Computed values

## monoclinic ZrO2 [P21/c], Ti on Zr's site next to a vacancy of O, charge 0, spin 1, on the O site with 3 Zr at a mean 2.09 Å, about C1 symmetry, nucleus: O with 4 Zr at 2.10 to 2.28 Å, 4.92 Å from the atom with the most spin
r²SCAN on HSE06 geometries results
remark: the sign means little, as η is near 1
¹⁷O quadrupolar coupling constant C_Q: 0.67 MHz

## monoclinic HfO2 [P21/c], Ti on Hf's site next to interstitial O, charge +1, spin 1/2, about C1 symmetry, nucleus: O with 2 Hf at 2.05 to 2.07 Å and 1 Ti at 2.08 Å, 3.19 Å from the atom with the most spin
PBEsol on HSE06 geometries results
remark: the sign means little, as η is near 1
¹⁷O quadrupolar coupling constant C_Q: 1.57 MHz

## α-Al2O3 [R-3c], Be on Al's site, charge 0, spin 1/2, about C1 symmetry, nucleus: O with 3 Al at 1.79 to 1.86 Å, 2.7 Å from the atom with the most spin
r²SCAN on HSE06 geometries results
¹⁷O quadrupolar coupling constant C_Q: 3.49 MHz
Voronoi spin population of the atom: 0.033 electrons